DFT results

Calculations on Ge2 Ni1 Pd2 Pt1 (space group P-4m2) with DFT-LDA yield a near-Fermi-level density of states (DOS, window half-width ≈ 0.2 eV) of 0.192 states/eV per atom.

Calculations on Mo1 Pt1 Se6 V1 (space group Cm) with rev-vdW-DF2 yield a cell volume per atom of 20.2 Å³/atom.

Calculations on C3 Nb1 Ta1 W1 (space group P3m1) with MS2 yield a cell volume per atom of 10.8 Å³/atom.

With HSE06 hybrid DFT, we obtain for Ba2 O6 Pd1 Zr1 (space group Fm-3m) a computed bandgap energy of 2.88 eV.

Calculations on Ge2 S1 Te3 (space group P-3m1) with SOGGA yield a computed bandgap energy of 0.00 eV.

Calculations on In1 Ni2 Pt1 (space group I-4m2) with r2SCAN meta-GGA yield a near-Fermi-level density of states (DOS, window half-width ≈ 0.2 eV) of 1.247 states/eV per atom and an average electron speed at the Fermi level of 2.417 10⁵ m/s.

With HSE06 hybrid DFT, we obtain for K1 O1 (space group Cmce) (under uniaxial strain of +0.75% in the [100] direction) a longest O–neighbour distance in the first coordination sphere of 1.493 Å and a mean transverse normal strain of -0.218 %.

Calculations on BaTi2AlO6 (space group Cm) (+1% uniaxial strain along [001]) with DFT (PBEsol) yield a near-Fermi-level density of states (DOS, window half-width ≈ 0.2 eV) of 0.311 states/eV per atom, a spin polarization P close to the Fermi level of 77.31 %, a highest spin moment of any atom of 0.525 μB, a total energy per atom referenced to zero strain of 0.905 meV per atom and a longitudinal stress in uniaxial tension (+) or compression (−) of 2.822 GPa.

Calculations on In2TeSe (space group Fmmm) with vdW-DF-cx yield a cell volume per atom of 30.1 Å³/atom.

With PET-OMat-S (machine-learned potential), we obtain for As4 Rb4 Ti1 Zr1 (space group I222) (cell parameters taken from Rb4ZrTiSb4) an isotropic shear modulus μ (Hill approximation) of 4.85 GPa, a Young's modulus (Voigt–Reuss–Hill average) of 11.03 GPa, a ν_H of 0.136, a polycrystalline longitudinal sound velocity of 1.960 km s⁻¹, a transverse elastic wave velocity in the polycrystal of 1.272 km s⁻¹ and a Θ_D (elastic) of 118.4 K.

Calculations on Cu4 S1 Sc4 Se7 (space group Imm2) with HSE06 hybrid DFT yield a computed bandgap energy of 2.23 eV.

Calculations on Al4 Cu1 Ni1 (space group P3m1) ((10-10) plane strained biaxially by -3%) with TPSS yield a near-Fermi-level density of states (DOS, window half-width ≈ 0.2 eV) of 0.332 states/eV per atom.

Calculations on BaCrS2 (space group P4/nmm) (spins parallel) with DFT (PBEsol) yield a net magnetic moment μ of 0.99 Bohr magnetons per atom.

Calculations on Na1 O5 P1 Zr1 (space group C2/c) ((001) biaxial strain, ε_∥ = +3.6%, ε_⊥ = 0) with DFT (PBEsol) (remark: doubtful) yield a CBM effective mass of 1.35 m₀.

Calculations on a free-standing 2D crystal of Nb1 Pt1 Se2 Te2 with r2SCAN meta-GGA (remark: doubtful) yield a workfunction of 4.44 eV.

Calculations on As1 Ga2 In3 P4 (space group I-4m2) (P = 3 GPa) with HSE06 hybrid DFT yield a cell volume per atom of 23.1 Å³/atom.

Calculations on FePt5 (space group Cmmm) (spins alternating (001) planes) with r2SCAN meta-GGA (remark: doubtful: it includes the strain energy of another functional's geometry) yield a ΔE relative to the FM-initialized calculation of 45.26 meV per Fe atom.

Calculations on Al2 As1 Ga1 In3 N5 (space group Cm) (under uniaxial strain of -1% in the [010] direction) with r2SCAN meta-GGA yield a longest Ga–neighbour distance in the first coordination sphere of 2.320 Å and a mean transverse normal strain of 0.259 %.

Calculations on C6Cl2N4S2 (space group P21/c) (at 4 GPa) with rVV10 yield a CBM effective mass of 1.31 m₀.

Calculations on Bi1 La6 Se8 (space group Fm-3m) with DFT (PBEsol) yield a calculated density of 6.406 g cm⁻³, an average nearest-neighbour interatomic distance of 2.980 Å, an a of 12.02 Å and an average distance from the Bi site to its 6 nearest neighbors of 2.951 Å.

With DD-r2SCANH, we obtain for alpha-tetrathiafulvalene (C6H4S4) (space group P21/c) a computed bandgap energy of 3.10 eV.

Calculations on Re2 S3 Sn2 Te5 (space group P3m1) with optB88-vdW yield a near-Fermi-level density of states (DOS, window half-width ≈ 0.4 eV) of 0.732 states/eV per atom.

With HSE06 hybrid DFT, we obtain for Ni1 Pd1 Sn1 (space group P-62m) a computed bandgap energy of 0.00 eV.

With vdW-DF-cx, we obtain for Pb2 Sc6 Sn1 Zn6 (space group C2/m) (remark: doubtful: it includes the strain energy of another functional's geometry) an E_form of -0.39 eV atom⁻¹.